* LuB$_{12}$H$_{12}$ (#15): r2SCAN valence band DOS mass 8.2 m₀, 300 K effective density of valence-band states N$_{V}$ 5.9e+20 cm^-3
* Bi$_{3}$PS$_{3}$ (#11): r2SCAN+rVV10 valence band DOS mass 0.47 m₀, 300 K effective density of valence-band states N$_{V}$ 8e+18 cm^-3, VB1–VB2 splitting 0.18 eV
* LaYBr6 (C2/m): r2SCAN+rVV10 valence band DOS mass 4.8 m₀, 300 K effective density of valence-band states N$_{V}$ 2.6e+20 cm^-3, VB1–VB2 splitting 0.00 eV
* Pb$_{2}$WF$_{8}$ (#2): r2SCAN+U+rVV10 valence band DOS mass 21 m₀, 300 K effective density of valence-band states N$_{V}$ 2.4e+21 cm^-3, valence-band separation E$_{v1}$ − E$_{v2}$ within the VBM spin channel 0.04 eV
* C$_{7}$H$_{17}$NaO$_{10}$ (#4): r2SCAN+rVV10 valence band DOS mass 13 m₀, 300 K effective density of valence-band states N$_{V}$ 1.2e+21 cm^-3, VB1–VB2 splitting 0.00 eV
* Cu(H2PO2)2 (Pbca): r2SCAN+rVV10 valence band DOS mass 12 m₀, 300 K effective density of valence-band states N$_{V}$ 1.1e+21 cm^-3, valence-band separation E$_{v1}$ − E$_{v2}$ within the VBM spin channel 0.00 eV
* iodine dioxide (#14): r2SCAN+rVV10 valence band DOS mass 1.0 m₀, 300 K effective density of valence-band states N$_{V}$ 2.6e+19 cm^-3, VB1–VB2 splitting 0.53 eV
* molybdenum dibromide dioxide (#25): r2SCAN+rVV10 valence band DOS mass 2.2 m₀, 300 K effective density of valence-band states N$_{V}$ 8.3e+19 cm^-3, VB1–VB2 splitting 0.38 eV